Computed values

| Crystal | Case | Method | Remark | Activation barrier from the separately adsorbed reactants [eV] |
|---|---|---|---|---|
| NH₃* + I* -> NH₂* + HI* on Mo (321) | - | r²SCAN+rVV10//rev-vdW-DF2 | the same calculation in rev-vdW-DF2 missed its lab check | 1.60 |
| the reaction acac* + NH3* → Hacac* + NH2* on Ni(111) | Hacac: acetylacetone (enol), acac: acetylacetonate | r²SCAN+rVV10//rev-vdW-DF2 | the same calculation in rev-vdW-DF2 missed its lab check | 0.98 |
| H₂O* + F* → HF* + OH* on Ir(111) (13.6 F/nm² precoverage) | 1.03 nm² cell | optB88-vdW//rev-vdW-DF2 | the same calculation in rev-vdW-DF2 missed its lab check on clean surfaces' barriers; the barrier may be too low, as DFT didn't follow the whole path | 0.62 |
| the reaction IrF6* + Si* → IrF5* + SiF* on Si-terminated IrSi(011) (axes b < a < c) | - | rev-vdW-DF2 | this method missed its lab check; the path may rise further; only an estimate, as no saddle converged; further bonds break past the saddle | 0.33 |
| the reaction cyclo[C(CHCH3)CHCH(O)CHCH]* + O* → cyclo[C(CCH3)CHCH(O)CHCH]* + OH* on Ru(10-11) | - | optB88-vdW//rev-vdW-DF2 | the same calculation in rev-vdW-DF2 missed its lab check; a lower path, on which other bonds change too, may exist | 1.46 |
| reaction Rh(acac)* + H* → Rh* + Hacac* on Al/Rh-terminated RhAl(110) | Hacac: acetylacetone (enol), acac: acetylacetonate | r²SCAN+rVV10//rev-vdW-DF2 | the same calculation in rev-vdW-DF2 missed its lab check; a much lower path may exist; an earlier saddle may be higher | 2.06 |
| C₂H₅* + O* -> CH₃CH* + OH* on Rh (211) | - | optB88-vdW//rev-vdW-DF2 | the same calculation in rev-vdW-DF2 missed its lab check | 1.25 |
| reaction H2* + Cl* → HCl* + H* on Al-terminated γ-TiAl(110) | - | rev-vdW-DF2 | this method missed its lab check; a lower path, on which other bonds change too, may exist | 1.49 |
| step in which adsorbed Al(CH₃)₂ and adsorbed RuF₅ react to give adsorbed Al(CH₃)₂F and adsorbed RuF₄ on Al-terminated RuAl(100) | - | optB88-vdW//rev-vdW-DF2 | the same calculation in rev-vdW-DF2 missed its lab check; a lower minimum lies just before the saddle | 0.32 |
| elementary step Ti(NH)I₄* + H* → Ti(NH)I₃* + HI* on N/Ti-terminated TiN(100) | - | optB88-vdW//rev-vdW-DF2 | the same calculation in rev-vdW-DF2 missed its lab check; the barrier may be too low, as DFT didn't follow the whole path | 1.30 |
| the reaction Ta(NH2)F5* + H* → Ta(NH2)F4* + HF* on N-terminated ε-TaN(10-11) | - | r²SCAN+rVV10//rev-vdW-DF2 | the same calculation in rev-vdW-DF2 missed its lab check; a bond is so stretched that an adsorbate may be little more than its pieces; freeing the products takes more than this barrier; the barrier may be far too high, as the path may not begin at the reactant's lowest pose; the path may not begin at the reactant's pose; only an estimate, as no saddle converged; a reactant or product has no intact minimum | 1.73 |
| reaction H2* + Cl* → HCl* + H* on Si-terminated TiSi(210) (axes b < c < a) | - | optB88-vdW//rev-vdW-DF2 | the same calculation in rev-vdW-DF2 missed its lab check | 1.46 |
| CH₂CCH* + O* -> CHCCH* + OH* on W (110) | - | rev-vdW-DF2 | this method missed its lab check | 1.80 |
| step in which adsorbed TiI₄ and adsorbed AlCl₂ react to give adsorbed AlCl₂I and adsorbed TiI₃ on Al-terminated Al₃Ti(110) | - | r²SCAN+rVV10//rev-vdW-DF2 | the same calculation in rev-vdW-DF2 missed its lab check; may include the slab's own magnetism | 0.23 |
| step from cyclo[CH₂CHCHCHCHCHCHCH]* and O* (initial state) to cyclo[CCHCH₂CHCHCHCHCH]* and OH* (final state) on the Cu(111) facet | - | rev-vdW-DF2 | this method missed its lab check | 0.97 |
| surface reaction AlCl₃(ads) + CoCl₂(ads) → AlCl₄(ads) + CoCl(ads) on Al/Co-terminated CoAl(110) | - | r²SCAN+rVV10//rev-vdW-DF2 | the same calculation in rev-vdW-DF2 missed its lab check; the energy of spin polarization is rev-vdW-DF2's; may be too high, as its change with spin is borrowed; only an estimate, as no saddle converged; the slab's lower magnetic state isn't used | 1.16 |
| surface reaction IrCl(CO)₃(ads) + AlI₃(ads) → Ir(CO)₃(ads) + AlClI₃(ads) on Al/Ir-terminated IrAl(110) | - | RPBE//rev-vdW-DF2 | the barrier may be far too high, as the path may not begin at the reactant's lowest pose; only an estimate, as no saddle converged | 0.83 |